1. amorphous phase of In-Ga-Zn-O with 1:1:2 cation stoichiometry, O atom (bonded to 1 Ga and 3 Zn; 3.04 Å from the defect) at interstitial H (charge -1; as a hydroxyl; nearest metals Zn at 2.5 Å, Zn at 2.5 Å, Zn at 2.6 Å, Ga at 2.7 Å and In at 2.8 Å): r²SCAN (remark: not checked against measurements; a learned potential made the glass; metals trap two of the electrons, and in HSE06 such forms are almost never as stable as charge +1; includes a lasting rearrangement of the glass; without the cell's charged background, about 0.2 eV higher per unit of positive charge; with the core hole its sign may differ) initial-state oxygen 1s core-electron binding energy minus its mean value in the film without defects -0.05 eV, O 1s BE shift (initial state only, same atom, defective minus pristine) 0.04 eV
2. InGaZnO<sub>4</sub> in a low-density amorphous state at 5.24 g/cm³, O atom (bonded to 1 In and 2 Ga; 2.97 Å from the defect) at an O vacancy (charge 0; the missing O was bonded to 1 Ga and 2 Zn; nearest metals Ga at 1.6 Å, Zn at 1.7 Å, Zn at 2.1 Å, Zn at 2.9 Å and Ga at 3.0 Å): r²SCAN (remark: not checked against measurements; a learned potential made the glass; includes a lasting rearrangement of the glass; with the core hole its sign may differ) initial-state oxygen 1s core-electron binding energy minus its mean value in the film without defects 0.28 eV, O 1s BE shift (initial state only, same atom, defective minus pristine) -0.06 eV
3. amorphous indium-zinc oxide (1:2 In:Zn), O atom (bonded to 3 In; to 3 In and 1 Zn without the defect; 3.07 Å from the defect) at an O vacancy (charge +2; the missing O was bonded to 1 In and 3 Zn; nearest metals Zn at 2.0 Å, Zn at 2.2 Å, In at 2.4 Å, Zn at 2.7 Å and Zn at 3.3 Å): r²SCAN (remark: not checked against measurements; a learned potential made the glass; includes a lasting rearrangement of the glass; without the cell's charged background, about 0.2 eV higher per unit of positive charge; with the core hole its sign may differ) initial-state oxygen 1s core-electron binding energy minus its mean value in the film without defects 0.25 eV, O 1s BE shift (initial state only, same atom, defective minus pristine) 0.13 eV
4. amorphous phase of In-Ga-Zn-O with 1:2:1 cation stoichiometry, O atom (bonded to 2 In and 2 Ga; 3.45 Å from the defect) at an O vacancy holding one H (charge -1; as H on metal; the missing O was bonded to 1 In, 2 Ga and 1 Zn; nearest metals Ga at 1.8 Å, In at 2.0 Å, In at 2.2 Å, Zn at 2.5 Å and In at 3.2 Å): r²SCAN (remark: not checked against measurements; a learned potential made the glass; the structure isn't a minimum in HSE06; metals trap two of the electrons, and in HSE06 such forms are almost never as stable as charge +1; without the cell's charged background, about 0.2 eV higher per unit of positive charge; with the core hole its sign may differ) initial-state oxygen 1s core-electron binding energy minus its mean value in the film without defects -0.03 eV, O 1s BE shift (initial state only, same atom, defective minus pristine) -0.03 eV
5. amorphous indium-gallium oxide (1:5 In:Ga), O atom (bonded to 3 Ga; 2.79 Å from the defect) at an O vacancy holding one H (charge -1; as H on metal; the missing O was bonded to 3 Ga; nearest metals Ga at 1.9 Å, Ga at 2.0 Å, Ga at 2.6 Å, Ga at 3.2 Å and Ga at 3.4 Å): r²SCAN (remark: not checked against measurements; a learned potential made the glass; metals trap two of the electrons, and in HSE06 such forms are almost never as stable as charge +1; without the cell's charged background, about 0.2 eV higher per unit of positive charge; with the core hole its sign may differ) initial-state oxygen 1s core-electron binding energy minus its mean value in the film without defects 0.04 eV, O 1s BE shift (initial state only, same atom, defective minus pristine) -0.15 eV
6. amorphous phase of In-Ga-Zn-O with 2:3:1 cation stoichiometry, O atom (bonded to 2 In, 1 Ga and 1 Zn; 3.38 Å from the defect) at interstitial H (charge -1; as a hydroxyl; nearest metals Zn at 2.5 Å, Ga at 2.5 Å, Ga at 2.6 Å, Ga at 2.8 Å and Ga at 3.2 Å): r²SCAN (remark: not checked against measurements; a learned potential made the glass; metals trap two of the electrons, and in HSE06 such forms are almost never as stable as charge +1; without the cell's charged background, about 0.2 eV higher per unit of positive charge; with the core hole its sign may differ) initial-state oxygen 1s core-electron binding energy minus its mean value in the film without defects 0.17 eV, O 1s BE shift (initial state only, same atom, defective minus pristine) 0.12 eV
7. amorphous In-Ga-Zn oxide (In:Ga:Zn = 5:1:6), O atom (bonded to 3 In; to 4 In without the defect; 2.79 Å from the defect) at interstitial H (charge +1; as a hydroxyl; nearest metals Zn at 2.6 Å, In at 2.7 Å, In at 2.7 Å, In at 2.9 Å and Zn at 2.9 Å): r²SCAN (remark: not checked against measurements; a learned potential made the glass; without the cell's charged background, about 0.2 eV higher per unit of positive charge; with the core hole its sign may differ) initial-state oxygen 1s core-electron binding energy minus its mean value in the film without defects -0.05 eV, O 1s BE shift (initial state only, same atom, defective minus pristine) -0.04 eV
8. amorphous indium-zinc oxide (1:3 In:Zn), O atom (neighbours Zn at 1.92 Å (which has 3 O), Zn at 2.05 Å (4 O), Zn at 2.06 Å (4 O), In at 2.18 Å (5 O); 2.78 Å from the defect) at an O vacancy (charge +2; the missing O was bonded to 4 Zn; nearest metals Zn at 2.4 Å, Zn at 2.5 Å, Zn at 2.5 Å, Zn at 2.6 Å and Zn at 2.8 Å): r²SCAN (remark: not checked against measurements; a learned potential made the glass; without the cell's charged background, about 0.2 eV higher per unit of positive charge; with the core hole its sign may differ) initial-state oxygen 1s core-electron binding energy minus its mean value in the film without defects 0.65 eV, O 1s BE shift (initial state only, same atom, defective minus pristine) 0.58 eV